Calculated properties

Calculations on the reactant complex of the gas-phase ligand exchange PtH(CH3)2Cp + AlH3 → PtH2(CH3)Cp + AlH2(CH3) (singlet state) with ωB97X-D3(BJ) yield a ΔS(298 K, 1 bar) relative to separated reactants of -155.8 J/(mol K), a Pt···Al separation in the additional bonding contact between the reactants of 2.79 Å, an order of the additional platinum-aluminum bond between the two reacting species from Mayer analysis of 0.30, a H···Al separation in the additional bonding contact between the reactants of 2.03 Å, an order of the additional hydrogen-aluminum bond between the two reacting species from Mayer analysis of 0.18 and a sum of Hirshfeld charges on the atoms of the first reactant of 0.34 e. Calculations on V_O near the a-SiO₂/1L-MoS₂ interface (5.1 Å from interface 1 in a-SiO₂, coordinated by 2 Si) with HSE06+D3(BJ) (remark: one site in one model) yield a net spin moment, q = +1 of 1 Bohr magnetons, a minimum silicon–silicon separation across the vacancy in the +1 charge state of 3.51 Å and a Hirshfeld spin on the main spin-bearing atom, Si, q = +1 of 0.61 Bohr magnetons. With harmonic transition-state theory on optB88-vdW//rev-vdW-DF2, we obtain for the reaction SiH* → H* + Si* on Si-terminated Mo3Si(110) precovered with 14.8 Si per nm² (simulation cell of 1.35 nm² in the surface plane) (remark: the same calculation in rev-vdW-DF2 missed its lab check on clean surfaces' barriers; the surface itself rearranges; the layer has a lower arrangement that the search missed) a common logarithm of the rate constant of the back reaction in s⁻¹ per site, at 300 °C and unit coverages of 4.2. Calculations on a defect pair of lithium replacing gallium and an oxygen vacancy in β-gallium(III) oxide (charge +2, spin 1, on the Ga site with 4 O at a mean 1.84 Å and the O site with 3 Ga at a mean 1.91 Å, about Cs symmetry, nucleus: Ga with 6 O at 1.94 to 2.12 Å, 3.45 Å from the atom with the most spin, mean of 2 alike) with r²SCAN on HSE06 geometries (remark: the isotropic part lacks core polarization; in a test radical the isotropic part was over 25% off the all-electron value) yield an isotropic hf interaction constant a of ⁶⁹Ga of -8.29 MHz and an axial hyperfine coupling constant b of ⁶⁹Ga (with A∥ = a + 2b) of 0.21 MHz. With r²SCAN+rVV10, we obtain for a freestanding Hf₀.₅Zr₀.₅O₂ membrane with (011) faces and 8 cation layers, derived from the polar oIII polymorph (Pca2_1) (peroxide-forming O adatoms at a coverage of 3 per 37 Å² on each side, polar axis along [001], Hf and Zr on alternating planes) (remark: not checked against measurements) an average bond length of 3-fold coordinated O at the negative polar surface of 2.08 Å, a mean net atomic charge from Bader analysis for oxygen bonded to 3 cations on the face at the negative end of the polarisation of -1.27 e, a mean bond length of peroxide O bound to 1 cation (at the polarization's negative face) of 2.02 Å, a mean Bader charge of peroxide O bound to 1 cation (at the polarization's negative face) of -0.53 e, a mean bond length of peroxide O bound to 2 cations (at the polarization's negative face) of 2.27 Å and a mean Bader charge of peroxide O bound to 2 cations (at the polarization's negative face) of -0.57 e. With r²SCAN+rVV10, we obtain for acetic acid adsorbed on fluorinated rutile GeO2(110), with 5.6 terminal F and 5.6 bridging F per nm² (coverage 0.93 per nm², intact) (remark: not checked against measurements; depends on the slab's thickness; at best metastable, as a reacted form is lower in r2SCAN+rVV10) an E_ad (negative values indicate attraction to the surface) of -0.50 eV. Calculations on In on Si's site with added H near the interface of Si3N4 on Si(001) (3.9 Å into the Si from interface 1) with HISS (remark: one site in one model; not checked against measurements) yield a binding energy E_b referenced to an isolated H atom, positive for a bound state, with the defect charge unchanged at 0 of 3.38 eV, an energy required to remove H as a free atom with E_F at the top of the Si valence band of 2.71 eV, a binding energy referenced to a single H atom in vacuum (Fermi level midway between the Si VBM and CBM, positive for exothermic binding) of 2.93 eV and a H binding energy with respect to the isolated atom, Fermi energy at the conduction-band edge of Si (positive if binding is favourable) of 2.23 eV. With HSE06-D3(BJ)//r²SCAN+rVV10, we obtain for the reaction Sn(NMe3)2* + 4 F* → Sn vacancy + SnF4(NMe3)2(g) at a top Sn atom (originally bonded to 6 F) on (001)-oriented SnF₄ surface (lateral cell area of 1.65 nm²) (remark: not checked against measurements; a state may be metastable) a ΔE_des of the etch product of 2.65 eV. Calculations on the transition state for gas-phase ligand exchange between WH(O)₂Cl and SiH₄ to give WH₂(O)₂ and SiH₃Cl (reaction path with 2S+1 = 1) with ωB97X-D3(BJ) yield an abs(ν_imag) of 332 cm⁻¹, a W···Si separation in the additional bonding contact between the reactants of 3.11 Å, an order of the additional tungsten-silicon bond between the two reacting species from Mayer analysis of 0.19 and a sum of Hirshfeld charges on the atoms of the first reactant of -0.09 e. With PBE0-D3(BJ)/SMD//B3LYP-D4, we obtain for the aqueous cleavage of the Si-Si bond of SiF₂-Si on an edge of a ten-atom silicon cage capped with H, as on a (100) face (a cluster model of silicon), by F⁻ with NH₄⁺ (associative route in 1 M pre-associated etchant with 3 extra explicit solvent waters) (remark: this method missed its lab check) a Gibbs energy ΔG of the post-reactive complex relative to the reactants at infinite separation (25 °C) of -78.8 kJ mol⁻¹. With optB88-vdW//rev-vdW-DF2, we obtain for the reaction Al(hfac)I2* → Al(hfac)I* + I* on Al/Cu-terminated θ-CuAl2(101) (hfac: hexafluoroacetylacetonate) (remark: the same calculation in rev-vdW-DF2 missed its lab check) a reaction barrier measured from the adsorbed reactant of 0.11 eV and an apparent activation energy relative to the gas-phase reactant of -1.95 eV. Calculations on N at the O site near the SiO₂-on-GaN polar-face interfaces (a-SiO₂/GaN(0001̄) N-face, interface 2, 2.6 Å into the a-SiO₂, site bonded to 2 Si) with DFT-r2SCAN (remark: one site in one model; includes a wider rearrangement of the stack; not converged with the cell's size; the same calculation in HSE06 missed its lab check) yield a +2/+1 CTL relative to the GaN VBM of 0.05 eV. Calculations on the band of the Si-O stretch of O bonded to Mo and Si (mixed with the Mo-O stretch of O bonded to Mo and Si; one mode per cell) at the reacting site after the step O-Mo(NMe2)3* → O-MoH(NMe2)2* + MeN=CH2 (earlier: Mo(NMe2)4 binds at O-H and loses NMe2 as HNMe2) on α-cristobalite SiO₂(101) surface with 4.9 single silanol groups per nm² (lateral cell size 1.6 nm²) with r²SCAN+rVV10 (remark: such values missed their lab check in r2SCAN+rVV10; the product may have lower forms) yield a ν̃_harm of 1033 cm⁻¹ and a harmonic frequency of the deuterated isotopologue (D replacing H) of 1023 cm⁻¹. Calculations on the etch step *OH + *OH → *O + H2O(g) (H2O forming from OH and a neighbouring OH; once the site has reacted with 2 HCl) on bare monoclinic ZrO2(001) (1.07 nm² cell) with r²SCAN+rVV10 (remark: the initial surface may have a lower form; the surface is metastable, as it has a lower form) yield a vacuum-aligned HOMO level of the starting slab of -7.77 eV and an E_LUMO − E_vac of the slab before reaction of -3.79 eV. Calculations on outward diffusion of H at the Cu(100) surface (the most weakly bound atom of an adsorbed layer of 10.2 H atoms/nm² (6 per cell), with the others left on the surface, from its most stable site up to 2.15 Å deep to that on the surface, no tunneling) with RPBE + harmonic transition-state theory on rescaled rev-vdW-DF2 geometries and vibrations (remark: not checked against measurements; a host atom moved far off its site; metastable, as a structure with another adatom moved lies lower; rough, as the saddle is mainly a motion of other atoms; the saddle leads to a state with another adatom moved; almost no barrier, so only a formal rate) yield a log₁₀ k (T = 200 °C, k in s⁻¹) of 13.0, a log₁₀ k (T = 300 °C, k in s⁻¹) of 13.1 and a log₁₀ k (T = 400 °C, k in s⁻¹) of 13.1. Calculations on Au substituting for Si at the vacancy-type Frank partial dislocation in silicon (Si) (Fd3̄m, no. 227) (Burgers vector 1/3⟨111⟩, line along ⟨110⟩, fault plane (111), core structure: 5/7 ring, with every atom fourfold, one defect per 15.4 Å of line) with DFT-r2SCAN (remark: this method missed its lab check) yield an E_b to the dislocation (E_b > 0 attractive), E_F at midgap, q_core = -1, q_bulk = 0 of 2.20 eV, an E_b to the dislocation (q = 0, E_b > 0 attractive) of 2.05 eV and an E_b to the dislocation (q = -1, E_b > 0 attractive) of 2.31 eV. Calculations on a single tantalum adatom at the B-type step edge, with its triangular microfacet, on rhodium (111) with DFT-PBEsol (remark: the same calculation in r2SCAN+rVV10 missed its lab check on barriers; the adatom is metastable, as it's lower once it enters or rearranges the surface; it may sink or react before it hops) yield an upper-terrace diffusion barrier (hopping) of 0.415 eV, a barrier to adatom hopping along the ascending step edge, on the lower terrace side of 0.521 eV, an energy barrier for an adatom at the upper step edge to hop down to the lower terrace of 0.838 eV, an Ehrlich–Schwöbel barrier via hopping (saddle-point energy at the step minus that on the terrace) of 0.999 eV, a push-out barrier for step descent, from the upper edge of 0.045 eV and a saddle-point energy for step descent by exchange relative to the terrace-diffusion saddle point of 0.206 eV. Calculations on the gas-phase dissociative ionization e⁻ + TiCp(NMe2)3 → TiCp(NMe2)2 + NMe2⁺ (rearranged) + 2 e⁻ with r²SCAN-D4//ωB97X-D3(BJ) (remark: not checked against measurements) yield a reaction threshold energy from thermochemistry at 0 K of 8.75 eV. With LC-ωPBE-D3(BJ)/SMD//B3LYP-D4, we obtain for attack of H₂O₂ on the oxidized hafnium nitride surface model Hf(OH)₃-NHHf(OH)₃ in water that cleaves Hf–N and leaves O–O intact (with 3 extra explicit water molecules and 1 M etchant, route where the new group first attaches to the metal) (remark: this method missed its lab check; the change with temperature is unreliable; the metal has fewer neighbors than in many solids, so may react far more easily than its film; the metal may hold too few waters; ωB97M-V's barriers on metals are below measured ones; forms with a further bridge, which can be much lower, were left out) a log10 k (Eyring, per bond, k in s⁻¹, 80 °C, 1 M etchant) of 2.3. With DFT-r2SCAN, we obtain for Mg-for-Ga substitution near the interface of pseudomorphic Al₀.₂₅Ga₀.₇₅N on GaN(0001) (d = 3.7 Å into GaN, interface 1: Ga-polar GaN(0001)/Al₀.₂₅Ga₀.₇₅N) (remark: one site in one model; shallow levels aren't counted) a lowest-energy charge state over the entire GaN bandgap of -1 e. With DD-PBE0 on HSE06 geometries, we obtain for Lu on Hf's site next to S on O's site in monoclinic HfO2 (P21/c) (charge 0, spin 1/2, on the O site with 3 Hf at a mean 2.08 Å, about C1 symmetry, nucleus: O with 2 Hf at 2.02 to 2.08 Å and 1 Lu at 2.17 Å, 3.06 Å from the atom with the most spin) (remark: this charge is never the stable one) a ¹⁷O isotropic hyperfine coupling constant of -5.91 MHz, an anisotropic ¹⁷O hyperfine coupling constant b (A∥ = a + 2b) of -3.13 MHz, a ¹⁷O NQCC of -1.23 MHz and a net spin within the atom's Voronoi cell of 0.021 electrons. Calculations on the exchange reaction SnH₂(CH₃)₂(g) + BH₃(g) → SnH₃(CH₃)(g) + BH₂CH₃(g) with ωB97M-V//ωB97X-D3(BJ) (remark: not checked against measurements) yield an enthalpy of reaction at 298 K of -34.1 kJ mol⁻¹, a Δ_rG(100 °C, 1 bar) of -39.3 kJ mol⁻¹, a Δ_rG(200 °C, 1 bar) of -40.9 kJ mol⁻¹, a Δ_rG(300 °C, 1 bar) of -42.5 kJ mol⁻¹ and a Δ_rG(400 °C, 1 bar) of -44.2 kJ mol⁻¹. With r²SCAN ΔSCF on HSE06+D3(BJ) geometries, we obtain for an added F atom (bonded to 1 Hf at 1.91 Å; 1.5 Å into the amorphous HfO2 from the interface) at an O dangling bond (backed by one Hf) with F in place of the O (charge 0; 1.5 Å into the amorphous HfO2 from the interface) in a stack of amorphous HfO2 on monolayer WS2 (remark: atoms' shifts narrowly missed their lab check; one small model of the interface) a F 1s binding energy referenced to the valence band maximum of monolayer WS₂, single-line calibrated of 682.84 eV. With r²SCAN+rVV10, we obtain for a free-standing (111) film of 6 cation layers cut from polar orthorhombic (Pca21) Hf0.5Zr0.5O2 (polar axis c, Hf and Zr in alternate planes, 1×2 cell, with 2 × (OH⁻ added on the positive face and H⁺ added on the negative face), doped with 2 Y for Hf and 1 O vacancy per 91 Å² cell, dopants in the middle layers) (remark: not checked against measurements) a dopant formation energy with bixbyite Y₂O₃ as source and monoclinic HfO₂ as sink of 0.682 eV per Y. Calculations on Cr on La's site in hexagonal La2O3 (P-3m1) (net spin 1 μB at charge +4 and 0 μB at charge +3) with HISS (remark: an unsure charge correction) yield a mass-weighted displacement ΔQ between charge states +4 and +3 of 3.59 amu^½ Å and a largest atomic displacement between the +4 and +3 charge states of 0.26 Å. With ωB97X-D3(BJ), we obtain for gaseous P(NEtMe)2(OH) (name: bis(ethylmethylamino)(hydroxy)phosphine) a zero-point energy of 6.520 eV. Calculations on the Al(CH₃)(OH)₂···H₂O precursor complex on the gas-phase protolysis pathway to Al(OH)₃ + CH₄ (singlet state) with r²SCAN-D4//ωB97X-D3(BJ) (remark: not checked against measurements) yield an enthalpy at 298 K with respect to the infinitely separated reactants of -82.7 kJ mol⁻¹. With r²SCAN+rVV10, we obtain for a free-standing (-111) film of 6 cation layers cut from monoclinic (P21/c) ZrO2 (bare, doped with 2 Gd for Zr and 1 O vacancy per 44 Å² cell, dopants in the second cation layer) (remark: not checked against measurements; includes a move of the O vacancy to the surface) a dissolution energy of bixbyite Gd₂O₃ with displaced host cations forming monoclinic ZrO₂ of 0.127 eV per Gd and a Δ(E_vac,near − E_vac,far) on doping (faces near to and far from the dopants) of -0.33 eV. Calculations on interstitial Cu in α-Al2O3 (R-3c) (net spin 0 μB at charge +1 and 1 μB at charge 0) with HISS + one-dimensional multiphonon theory with HSE06 coupling (remark: one charge is never the lowest (negative U); from an extrapolated curve; other routes probably dominate; such values missed their lab check badly, and real capture can be far faster) yield an electron capture cross section by direct multiphonon emission at 300 K for the defect in charge state +1 of 3.1e-15 cm². Calculations on the reactant complex of the gas-phase addition MoO2(acac)2 + BH3 → MoH(O)(BH2O)(acac)2 (singlet; acac: acetylacetonate) with PW6B95-D3(BJ)//ωB97X-D3(BJ) (remark: not checked against measurements) yield an enthalpy at 298 K with respect to the infinitely separated reactants of -88.6 kJ mol⁻¹. With rev-vdW-DF2, we obtain for interstitial nitrogen just below the scandium-terminated (010) surface of ScSi (c shortest, b longest, 1.7 N atoms per nm², ground-state site no deeper than 2.15 Å) a Δr_max (host atoms) of 0.50 Å and an energy penalty for host lattice deformation of 1.13 eV. Calculations on the band of the O-C stretch of CH3 bonded to O (one mode per cell) at the reacting site before the step OMe* → O* + CH3* (earlier: OMe is adsorbed alone) on Ru(0001) with no preadsorbed species (lateral cell size 1.0 nm²) with rev-vdW-DF2 (remark: not checked against measurements) yield an IR intensity per cell from the dynamic dipole normal to the surface of 50 km/mol.